DFT results

At the r2SCAN+rVV10 level, Ba2PrInSe5 in Cmc2_1 shows an average atomic basin volume of barium from Bader analysis of 27.2 Å³, an average atomic basin volume of praseodymium from Bader analysis of 20.8 Å³, an average atomic basin volume of indium from Bader analysis of 20.2 Å³ and an average atomic basin volume of selenium from Bader analysis of 36.0 Å³.
At the r2SCAN+U level, ludlamite (Fe3(PO4)2·4H2O) shows an average atomic basin volume of iron from Bader analysis of 10.1 Å³, an average atomic basin volume of hydrogen from Bader analysis of 1.5 Å³, an average atomic basin volume of phosphorus from Bader analysis of 2.8 Å³ and an average atomic basin volume of oxygen from Bader analysis of 14.7 Å³.
According to r2SCAN, Y12Ni5Sn in Immm has an average atomic basin volume of yttrium from Bader analysis of 21.7 Å³, an average atomic basin volume of nickel from Bader analysis of 28.2 Å³ and an average atomic basin volume of tin from Bader analysis of 47.2 Å³.
According to r2SCAN+rVV10, RbHg2AuCl8 in P-1 has an average atomic basin volume of rubidium from Bader analysis of 28.8 Å³, an average atomic basin volume of mercury from Bader analysis of 24.5 Å³, an average atomic basin volume of gold from Bader analysis of 19.0 Å³ and an average atomic basin volume of chlorine from Bader analysis of 30.6 Å³.